Simulation summary

Crystal, Space group, System, Functional, Remark, Result
α-cristobalite SiO2(101) with 4.9 single silanols per nm², -, "band of the Si-O stretch of O bonded to Hf and Si (mixed with the Hf-O stretch of O bonded to Hf and Si; one mode per cell) at the reacting site after the step O-H* + HfCl4 → O-HfCl3* + HCl, 1.6 nm² cell", rev-vdW-DF2, not checked against measurements; the product may have lower forms, "integrated IR absorption intensity per cell, polarised along the surface normal 360 km/mol"
a-InGaZnO₄, -, "Zn atom (neighbours O at 1.90, 1.96 and 1.99 Å; H at 1.63 Å; nearest metal Ga at 2.95 Å; 1.63 Å from the defect) at an O vacancy holding one H (charge +1; as H on metal; the missing O was bonded to 3 In and 1 Zn; nearest metals Zn at 1.8 Å, In at 2.2 Å, In at 2.3 Å, In at 2.5 Å and Zn at 3.0 Å)", r2SCAN ΔSCF, "not checked against measurements; a learned potential made the glass; without the cell's charged background, about 0.2 eV higher per unit of positive charge", "Zn 2p chemical shift in binding energy, referenced to the average of all Zn sites in the defect-free film 0.59 eV"
reaction Ru(hfac)2(CO)2* + H* → Ru(hfac)(CO)2* + Hhfac* on Ru(0001), -, "Hhfac: hexafluoroacetylacetone (enol), hfac: hexafluoroacetylacetonate", RPBE//rev-vdW-DF2, "only an estimate, as no saddle converged", activation energy Ea (reference: reactants adsorbed separately) 1.12 eV
monoclinic HfO2, P21/c, "vacancy of Hf, net spin 0 μB at charge -2 and 1 μB at charge -3, in a metastable form at charge -3", HSE06, one charge is never the lowest (negative U); one vibration describes it poorly; from an extrapolated curve; such values missed their lab check, "HR factor, q = -2, starting at the q = -3 geometry 41"